First-principles data

Task: estimate the OFR2 result for eta-Hf3N2 (#166).
Answer: density of states within about 0.2 eV of the Fermi level 0.288 states/eV per atom

Task: estimate the LDA result for HfTiPd (P4/nmm).
Answer: density of states within about 0.2 eV of the Fermi level 0.711 states/eV per atom

Q: What does LDA give for Al3NiPtRh (#156) (biaxially strained by -3% in the (0001) plane)?
A: The density of states within about 0.2 eV of the Fermi level is 0.500 states/eV per atom.

Q: What does PBEsol give for AlCu5Hf (#123)?
A: The density of states within about 0.2 eV of the Fermi level is 0.343 states/eV per atom, the elastic constant C11 is 217.3 GPa, the elastic constant C12 is 43.71 GPa, the elastic constant C13 is 125.0 GPa, the elastic constant C33 is 157.2 GPa and the elastic constant C44 is -3.25 GPa.

Task: estimate the r2SCAN result for EuLaPo2 (#123).
Answer: density of states within about 0.2 eV of the Fermi level 0.463 states/eV per atom, mean Fermi velocity 5.933 10⁵ m/s, spin polarisation near the Fermi level 8.73 %, shear modulus (Hill average) 23.04 GPa, Young's modulus (Hill average) 58.47 GPa and elastic constant C11 71.35 GPa

Task: estimate the LDA result for In3SbSe2 (I4/mmm) (+0.8% uniaxial strain along [110]).
Answer: density of states within about 0.2 eV of the Fermi level 0.335 states/eV per atom, energy relative to the unstrained cell 0.489 meV/atom and uniaxial stress, positive in tension 0.790 GPa

Q: What does optB86b-vdW give for CuRh2Hf3 (#123) (in the unit cell of Hf3Co2Cu)?
A: The density of states within about 0.2 eV of the Fermi level is 0.764 states/eV per atom.

Task: estimate the PBEsol result for NiAsTe (Pmn21) (on the lattice of NiAsSe).
Answer: density of states within about 0.2 eV of the Fermi level 0.456 states/eV per atom

Q: What does r2SCAN give for Ni4SrBa (#71) (remark: doubtful: the average over energy may be far from the value at the Fermi level itself, and can even change the other way)?
A: The density of states within about 0.2 eV of the Fermi level is 1.175 states/eV per atom.

Q: What does HSE06 give for IrTi3Nb2 (#166)?
A: The density of states within about 0.2 eV of the Fermi level is 0.683 states/eV per atom, the shear modulus (Hill average) is 91.59 GPa, the Young's modulus (Hill average) is 235.4 GPa, the elastic constant C11 is 278.2 GPa, the elastic constant C12 is 86.67 GPa and the elastic constant C13 is 151.8 GPa.

Q: What does HSE06 give for Zn2RuY3 (#123)?
A: The density of states within about 0.2 eV of the Fermi level is 0.600 states/eV per atom.

Q: What does PBEsol give for Ca2O2Cl3 (#12) (-3% uniaxial strain parallel to [100])?
A: The density of states within about 0.2 eV of the Fermi level is 0.624 states/eV per atom, the energy relative to the unstrained cell is 1.318 meV/atom and the uniaxial stress, positive in tension is -0.624 GPa.